DFT results

- bismuth-doped Si₃Ge (P-4m2) containing 2.5×10²⁰ cm⁻³ of substitutional Bi_Si (0.694% of that sublattice), ordered alloy, periodic array of neutral dopants, site beside 2 Si and 2 Ge, at the undoped r2SCAN lattice, site symmetry mm2, no spin-orbit coupling: r²SCAN (remark: the same calculation in HSE06 missed its lab check; another form is close in energy, and other methods may prefer it; the sampled k-points may miss some valleys) electron optical mass in the jellium-doped pure host at equal carrier density 0.436 mₑ, unscreened ω_p of the jellium-compensated pristine host at equal electron concentration 0.892 eV
- isolated Y⁰–Ir⁰ atom pair, lowest electronic state found, head-on collision, by centre-of-mass energy: scalar-relativistic MP2 (remark: not checked against measurements) closest-approach distance at 300 eV 0.946 Å
- clean Mo(110), reaction C4H11OSi* + H2 → SiMe3(OMe) + H* at a full inhibitor layer of methoxytrimethylsilane (bound by SiMe3(OMe) → SiC4H11O* + ½ H2; 2.6 per nm²), 1.54 nm² cell: r²SCAN+rVV10 (remark: this method missed its lab check on layers' densities and losses; a barrierless path may exist; a higher saddle may lie on the way; a lower path may exist; the saddle covers only part of the step) E_TS relative to the separated reactants 0.07 eV, highest energy barrier from a minimum lying on the path itself 1.71 eV
- otherwise clean Si(001)-2×1 with rebonded SB steps, reaction Br* + H* → HBr(g) (recombinative desorption) at two neighbouring rebonded atoms at a step's foot (Si-Br and Ge-H), 4.73 nm² cell: HSE06-D3(BJ)//r²SCAN+rVV10 (remark: not checked against measurements; a structure isn't fully relaxed; the steps were kept buckled, though a level form with spins is lower in some methods) reaction energy to the separated products 2.68 eV